Calculated properties

HSE06 predicts that an O vacancy near the interface of monoclinic ZrO2(001) on amorphous SiO2 (0.6 Å into the amorphous SiO2 from interface 2, at a site bonded to 1 Si + 1 Zr) (remark: one site in one model; this method missed its lab check) has a trap level Et(0/-1) above EV of monoclinic ZrO2 of 4.94 eV, an ε(0/-1) below the conduction band minimum of monoclinic ZrO2 of 0.26 eV, a thermodynamic charge-state transition energy (0/-1) measured from the valence band top of amorphous SiO2 of 5.57 eV and a CTL (0/-1) depth below the a-SiO2 CBM of 1.90 eV.